First-principles data

ZnTe, strained +2.25% in shear between [001] and [110]
functional: DFT (r2SCAN)
lowest optical phonon at the zone centre (negative if imaginary): 173.8 cm⁻¹
mean electronic relative permittivity: 7.857
long-wavelength refractive index (mean over directions): 2.803
observed: unstrained ZnTe (cubic, F-43m): electronic permittivity = 7.3 (300 K), refractive index = 2.99 (at 633 nm)

NiGe2 (#58)
functional: PET-OMat-S (machine-learned potential)
lowest optical phonon at the zone centre (negative if imaginary): 54.93 cm⁻¹

Ti2PtPd (#65)
functional: EAM (force field)
lowest optical phonon at the zone centre (negative if imaginary): 59.00 cm⁻¹

B4Al3NP6 (#160)
functional: DFT (PBEsol)
lowest optical phonon at the zone centre (negative if imaginary): 60.73 cm⁻¹

ZrV2CuN (#123)
functional: DFT (r2SCAN)
lowest optical phonon at the zone centre (negative if imaginary): 93.98 cm⁻¹

CaCu4P2 (R-3m)
functional: DFT (PBEsol)
lowest optical phonon at the zone centre (negative if imaginary): 95.13 cm⁻¹

BaCaBeSb2 (Cmc21)
functional: DFT (r2SCAN)
lowest optical phonon at the zone centre (negative if imaginary): 54.24 cm⁻¹

KNaCdSnS4 (I-4)
functional: DFT (PBEsol)
lowest optical phonon at the zone centre (negative if imaginary): 68.99 cm⁻¹
mean electronic relative permittivity: 4.833
long-wavelength refractive index (mean over directions): 2.198

BaCaBiF (#129)
functional: DFT (LDA)
lowest optical phonon at the zone centre (negative if imaginary): 46.20 cm⁻¹

ScAlN2 (#156), -1.6% isotropic strain within the (0001) plane
functional: DFT (PBEsol)
lowest optical phonon at the zone centre (negative if imaginary): 98.12 cm⁻¹
mean lattice thermal conductivity at 300 K: 64.08 W/(m K)
lattice thermal conductivity across the c axis at 300 K: 78.45 W/(m K)
lattice thermal conductivity along the c axis at 300 K: 35.36 W/(m K)
mean lattice thermal conductivity at 300 K with a single isotope of each element: 64.12 W/(m K)

CdHgSTe (R3m), -3.6% biaxial strain in the (10-10) plane
functional: MACE-MPA-0 (machine-learned potential)
lowest optical phonon at the zone centre (negative if imaginary): 14.76 cm⁻¹

NaMnSe2 (I-4m2)
functional: hybrid DFT (HSE06)
lowest optical phonon at the zone centre (negative if imaginary): 52.02 cm⁻¹

Ru3Zn2Si (#65), with the lattice vectors of Ru3Al2Si
functional: hybrid DFT (HSE06)
lowest optical phonon at the zone centre (negative if imaginary): 59.85 cm⁻¹

Sc3YO (Pm-3m), at 0.5 GPa
functional: hybrid DFT (HSE06)
lowest optical phonon at the zone centre (negative if imaginary): 124.2 cm⁻¹

LaRu2Ga3 (#191)
functional: DFT (PBEsol)
lowest optical phonon at the zone centre (negative if imaginary): 94.85 cm⁻¹
resistivity from phonons at 300 K (in the basal plane): 63.26 μΩ cm
resistivity from phonons at 300 K (along c): 22.75 μΩ cm
electron-phonon coupling constant λ: 0.558
electrons' mean free path at 300 K: 4.524 nm

SrAuSb (#187), uniaxial [11-20] strain of -0.8%
functional: DFT (r2SCAN)
lowest optical phonon at the zone centre (negative if imaginary): 35.38 cm⁻¹